Computed values

Formula  Space group  System  Method  Remark  Result
amorphous In-Ga-Zn oxide (In:Ga:Zn = 2:1:3)  -  O atom (bonded to 1 Ga and 3 Zn; 3.04 Å from the defect) at an O vacancy (charge 0; the missing O was bonded to 2 In, 1 Ga and 1 Zn; nearest metals In at 2.3 Å, In at 2.4 Å, Zn at 2.5 Å, Ga at 3.0 Å and Zn at 3.2 Å)  r²SCAN  not checked against measurements; a learned potential made the glass; with the core hole its sign may differ  initial-state contribution to the O 1s binding energy shift from the average over O atoms in the defect-free film 0.40 eV; initial-state O 1s core-level shift (CLS) from the same atom's binding energy in the pristine structure 0.27 eV
substitutionally Hf-doped Zn2SnO4 (P4122) (12.5% of Zn sites, 3.1×10²¹ cm⁻³)  -  periodic array of neutral dopants, site beside 6 O, at the undoped r2SCAN lattice, site symmetry 1, no spin-orbit coupling  TASK on r2SCAN geometries  not checked against measurements; another form is close in energy, and other methods may prefer it  mean position above Ev of the Hf d level in the conduction band 6.31 eV; Hf d-band minimum in the conduction band (relative to EV) 5.31 eV; upper edge of the Hf d level in the conduction band relative to the VBM 7.43 eV; degree of filling of the Hf d-derived band lying in the conduction band 0.0 %; Hf site-projected character of the CB-resonant Hf d state 44 %
the reaction Rh(EtCp)(chd)* + O* → Rh(cyclo[CH2CHCHCHCHCH])(EtCp)* + OH* on Rh(211) precovered with 7.9 O per nm²  -  1.78 nm² cell, chd: 1,3-cyclohexadiene  r2SCAN+rVV10//rev-vdW-DF2  the same calculation in rev-vdW-DF2 missed its lab check on clean surfaces' barriers; the surface itself rearranges; the layer rearranges into a higher form than its reference, and a lower one may exist; the barrier may be too low, as DFT didn't follow the whole path; the slab's lower magnetic state isn't used; the clean surface's cell may differ in width  change in transition-state energy from the clean surface, with both energies relative to the gas 1.80 eV
an O vacancy in amorphous In-Ga oxide (In:Ga = 1:5)  -  180-atom sample no. 3  DD-PBE0 + transition-state theory with r2SCAN prefactors  a learned potential made the glass; not checked against measurements; corrected for the glass's own relaxation  base-10 logarithm of the defect diffusivity in cm²/s at 300 °C, Fermi energy at the conduction band edge, with trapping at charge 0 -24.2; base-10 logarithm of the defect diffusivity in cm²/s at 400 °C, Fermi energy at the conduction band edge, with trapping at charge 0 -20.7
substitutional Sb on the Si site at the Si-terminated NiSi2(111)/Ta-terminated WC-type TaN(0001) coincidence interface  -  one solute atom per 0.88 nm², matched at 7:12 surface cells, rotated by 10.9°, TaN strained by -1% and -1%  r²SCAN  not checked against measurements; an idealized interface, with no sites tried inside the TaN; the host has moments that may be an artifact; the conductor would break within itself first  bulk-to-free-surface segregation energy of a substitutional solute, bulk NiSi2 to NiSi2 fracture surface (negative ⇒ segregation favoured) -2.53 eV
Al3 Cu2  P-3m1, No. 164  unsupported 1.84-nm-thick nanosheet with (10-10) faces, made, 16 atomic layers, both faces Al-terminated, 300 K, current along [1-210]  RPBE on rescaled r2SCAN geometries  not checked against measurements  ballistic conductance normalised to width 14.4 G₀/nm; Sharvin conductance per unit area 0.594 ×10¹⁵ S/m²; (G_bal/A)/(G_bal/A)_bulk 0.976; electrical conductivity normalized to the bulk value for the same constant relaxation time 0.800
amorphous oxide with a metal composition of In:Ga:Zn = 2:3:1  -  O atom (bonded to 3 In and 1 Zn; to 2 In and 1 Zn without the defect; 3.98 Å from the defect) at interstitial H (charge +1; as a hydroxyl; nearest metals Ga at 2.4 Å, In at 2.5 Å, Ga at 2.5 Å, Ga at 2.8 Å and Ga at 3.0 Å)  LAK on r2SCAN geometries  such values missed their lab check; a learned potential made the glass; includes a lasting rearrangement of the glass  ¹⁷O C_Q -1.98 MHz
a-Ga-Zn-O (cation ratio Ga:Zn = 5:1)  -  O atom (bonded to 2 Ga and 1 Zn at 1.84 to 2.06 Å), defect-free, quenched sample 3  HSE06 on r2SCAN geometries  such values missed their lab check; a learned potential made the glass  ¹⁷O C_Q 5.25 MHz
OH-terminated amorphous InGaZnO4 (6.9 OH nm⁻²)  -  reaction O-H* + In(NMe2)3 → O-In(NMe2)2* + HNMe2 (first ligand exchange), 1.16 nm² cell  HSE06-D3(BJ)//r2SCAN+rVV10  one patch of a glass that a learned potential made  calculated HOMO–LUMO gap of the thin slab before reaction (including surface states) 3.00 eV; pre-reaction HOMO level of the slab relative to E_vac -6.69 eV; vacuum-referenced LUMO level of the slab prior to the reaction -3.68 eV; calculated transition-state bandgap of the thin slab with surface states included 2.14 eV; calculated thin-slab band gap including surface states after the reaction and removal of any gaseous product 1.92 eV; highest occupied level of the slab relative to the vacuum level after the reaction and removal of any gaseous product -5.21 eV
Ge(100)-(2×1) with one SH and one H on each dimer, all SH on the same side of the dimer row  -  etch step (*Ge)2(*GeH)Ge(SH) + H2O(g) + H2O(g) → (*Ge)2(*GeH)Ge(OH) + H2O(g) + H2S(g) (H2O replacing SH, with a second H2O as the proton's relay), at a site where one Ge atom starts bonded to S at 2.26, Ge at 2.45, Ge at 2.46, Ge at 2.50 Å, 1.28 nm² cell  r2SCAN+rVV10  -  interatomic Ge-O distance in the activated complex (bond made by the reaction) 1.87 Å; interatomic O-H distance in the activated complex (bond made by the reaction) 1.01 Å; interatomic S-H distance in the activated complex (bond made by the reaction) 1.60 Å; O-H distance at the transition state, a bond that the reaction breaks, shorter of two 1.26 Å; O-H interatomic distance at the saddle point, longer of two bonds the reaction breaks 1.61 Å; interatomic Ge-S distance in the activated complex (bond cleaved by the reaction) 2.76 Å
reaction COOH* → CO2* + H* on Al-terminated D023-ZrAl3(110)  -  -  RPBE//rev-vdW-DF2  not checked against measurements  ΔE_rxn (species adsorbed separately) 0.13 eV
a-SiBCN (8 at.% H, Si28B24N54C8H10 supercell)  -  reaction B-N + HBr → B-Br + H-N of one molecule with one B-N bond, at one 1.43 Å bond picked as typical, with the attacked B bonded to 2 N and 1 C, and the leaving N to 2 B and 1 Si at angles of 107° and 120° to the bond  PBE0-D3(BJ) on r2SCAN+rVV10 geometries  not checked against measurements; the glass is a bond-switching model; this glass's gap and easiest reactions may be those of defects  reactant complex energy with respect to the isolated molecule and the empty glass -0.78 eV